Computed values

hcp Co (10-10) surface, 12.8 Å slab; RPBE (remark: doubtful: it includes the strain energy of another functional's geometry); surface energy 2.66 J/m2; vs expt.: Co (β (HCP), P63/mmc): mean surface energy 2.1 J/m²
Ga2AlAsSb2 (1 0 0) surface in I-4m2, #119, 8.0 Å slab; SevenNet-0 (machine-learned potential); surface energy 0.10 J/m2
tetragonal CrB (1 1 0) surface in I41/amd, #141, 4.1 Å slab; SevenNet-0 (machine-learned potential); surface energy 3.58 J/m2
PtNiSi in F-43m, (110) surface, 5.8 Å film; DFT (LDA) (remark: doubtful: it includes the strain energy of another functional's geometry); surface energy 1.99 J/m2
Ru2GeSi (1 0 0) surface in P21, #4, 9.5 Å slab; PET-OMat-S (machine-learned potential); surface energy 1.78 J/m2
MgCdZnO3 (1 0 0) surface in P21/m, #11, 5.5 Å slab; DFT-r2SCAN; surface energy 1.93 J/m2
Hf4ZrC5 (1 0 0) surface in C2/m, #12, 14.1 Å slab; PET-MAD-S 1.6 (machine-learned potential); surface energy 4.05 J/m2
PdNiGeSi in Pmn21, (100) surface, 5.2 Å film; BLYP (remark: doubtful: it includes the strain energy of another functional's geometry); surface energy 0.95 J/m2
zinc blende CdS (1 1 0) surface in F-43m, #216, 8.2 Å slab; PBE+D3; surface energy 0.60 J/m2
SrSnMoO6 in P312, (11-20) surface, 8.0 Å film; PET-OMat-S (machine-learned potential); surface energy 0.76 J/m2
MgCd2C3N6 (0 1 0) surface in C2/m, #12, 10.3 Å slab; DFT-PBEsol; surface energy 0.52 J/m2
Li4BaN2 in I41/amd, (110) surface, 5.4 Å film; PET-OMAD-S (machine-learned potential); surface energy 0.91 J/m2
PtNiSi2 (0 1 0) surface in Pmc21, #26, 11.5 Å slab; DFT (LDA); surface energy 2.45 J/m2
FeSi-type CrSi (0 0 1) surface, 9.2 Å slab; DFT-PBE (remark: doubtful); surface energy 2.14 J/m2
C54 TiGe2 in Fddd, (001) surface, 8.7 Å film; DFT-r2SCAN; surface energy 1.66 J/m2
NiZnAl2 (1 0 0) surface in P21/m, #11, 12.4 Å slab; MACE-MPA-0 (machine-learned potential); surface energy 1.12 J/m2
CuPt-ordered InGaSb2 (11-20) surface, 6.7 Å slab; DFT-PBEsol; surface energy 0.49 J/m2
CrB-type CaSi (0 0 1) surface, 5.8 Å slab; PBE+D3(BJ); surface energy 1.16 J/m2
AuGaTe2 in P3m1, (11-20) surface, 8.8 Å film; PET-MAD-S 1.6 (machine-learned potential); surface energy 0.10 J/m2
WGeSi (0 0 1) surface in C2/m, #12, 18.3 Å slab; PET-MAD-S 1.6 (machine-learned potential); surface energy 1.33 J/m2
MgLuYAl (1 1 0) surface in F-43m, #216, 7.6 Å slab; PET-OMat-S (machine-learned potential); surface energy 1.00 J/m2
Ti4C3N (11-20) surface in R-3m, #166, 4.5 Å slab; DFT-PBEsol; surface energy 3.88 J/m2
Ni3Sn3Bi in Cm, (010) surface, 6.1 Å film; DFT-PBEsol; surface energy 1.11 J/m2
GaAlPSb in R3m, (11-20) surface, 4.1 Å film; DFT-PBEsol (remark: doubtful: it includes the strain energy of another functional's geometry); surface energy 0.54 J/m2